DFT results

Crystal & Symmetry & Case & Functional & Computed electronic band gap [eV] \\
\hline
Br1 Cl1 H2 Sr2 & P4mm & at 8 GPa & PBE+D2 & 3.28 \\
NbZrO4 & Pc & - & DFT (PBE) & 0.00 \\
ordered Cd$_{0.5}$Zn$_{0.5}$S & P3m1 & -3.6% uniaxial strain along [1-100], other dimensions held & HSE06@PBE & 2.44 \\
C1 N3 Nb2 Ta2 & Cm & +3% uniaxial strain along [100], other dimensions held & DFT (r2SCAN) & 0.00 \\
scandium ruthenium germanide ScRuGe & P$\bar{6}$2m & - & WC & 0.00 \\
Br2 Cd1 Ge1 O2 & Pmm2 & at 1.5 GPa & DFT-LDA & 0.00 \\
cesium manganese phosphide CsMn$_{2}$P$_{2}$ & I4/mmm & +0.8% biaxial strain in the (001) plane & PW91 & 0.00 \\
C2 Ge2 Hf1 Si3 & P3m1 & - & rev-vdW-DF2 & 0.00 \\
titanium cobalt nickel silicide TiCoNiSi$_{6}$ & P3m1 & -1% uniaxial strain along [1-100] & DFT (r2SCAN) & 0.00 \\
ordered Hf$_{0.5}$Zr$_{0.25}$Ti$_{0.25}$O$_{2}$ & I$\bar{4}$2m & - & GLLB-SC & 5.63 \\
O10 Sb1 Ta3 & Pmm2 & +2.4% uniaxial strain along [001] & HSE06@PBE & 2.69 \\
ordered NaTa$_{0.5}$Nb$_{0.5}$O$_{3}$ & R3 & -1% biaxial strain in the (0001) plane & HSE06@PBE & 4.59 \\